Computed values

At the r²SCAN+rVV10 level, an MFM capacitor at V = 0 (film: Pca21 Hf$_{0.5}$Zr$_{0.5}$O$_{2}$ (001), both electrodes: TiN (111) with N termination) (8 cation planes thick, ordered alloy, rock-salt TiN strained to fit the film, abrupt single-domain model, polarization counted from cubic fluorite, with 1/2 H added for each outermost cation at its top interface, polarized toward the top interface, at the interface that the polarization points toward) (remark: not checked against measurements; an electrode reconstructed; the film reconstructed here) shows a number of contacts from film H to electrode N, normalized by interface area of 2.5 per nm², a shortest distance from a film hydrogen atom to an electrode nitrogen atom of 1.05 angstrom, an average H–N contact length (H in the film, N in the electrode) of 1.05 angstrom, a number of contacts from film Hf to electrode N, normalized by interface area of 3.8 per nm², a shortest distance from a film hafnium atom to an electrode nitrogen atom of 2.21 angstrom and an average Hf–N contact length (Hf in the film, N in the electrode) of 2.27 angstrom.